First-principles data

| formula | symmetry | theory | net magnetic moment μ [μB per atom] |
|---|---|---|---|
| CuNOF4 | I4cm, #108 | r2SCAN+U+rVV10 | 0.00 |
| Sr6La2Al4O15 | Cmc2_1, #36 | r²SCAN | 0.00 |
| Cd6InSb4I3 | R3, #146 | r²SCAN | 0.00 |
| BaS7 | C2, #5 | r²SCAN | 0.00 |
| NiCd | P4/mmm, #123 | r²SCAN | 0.00 |
| MgPtO3 | C2/m, #12 | r²SCAN | 0.00 |
| Ti6MnFe14Si7 | R-3, #148 | r²SCAN | 0.11 |
| NaB12N12(N3) | Amm2, #38 | r2SCAN+rVV10 | 0.00 |
| Mg15Ni14O32 | R32, #155 | r2SCAN+U | 0.10 |
| bismuth diselenide | C2/m, #12 | r2SCAN+rVV10 | 0.00 |
| Ni3O4 | Fd-3m, #227 | r²SCAN | 0.00 |
| NaMgBSe3 | Pnma, #62 | HSEsol | 0.00 |
| ScMoO2 | C2/c | r2SCAN+U | 0.00 |
| Re2Os3Ag | P-6m2, #187 | r2SCAN+rVV10 | 0.00 |
| Rb3CuO2F2 | Immm, #71 | r2SCAN+rVV10 | 0.00 |
| W3MoOs4 | P-6m2 | r²SCAN | 0.00 |